Calculated properties

- amorphous SiO2 with 4.1 OH per nm², etch step (*O)3SiF + H2O(g) + H2O(g) → (*O)2SiF(OH) + *OH + H2O(g) (H2O breaking the Si-O back bond, with a second H2O as the proton's relay), at the Si that starts bonded to F at 1.58, O at 1.60, O at 1.61 and O at 1.63 Å, whose 1.61 Å bond breaks, 1.45 nm² cell: r²SCAN+rVV10 (remark: one patch of a glass that a learned potential made; one site of one small amorphous model; other bonds change too; the reference surface relaxed to a lower form; the surface is metastable, as it has a lower form) length of the newly formed Si–O bond in the product 1.62 Å, length of the newly formed O–H bond in the product 0.98 Å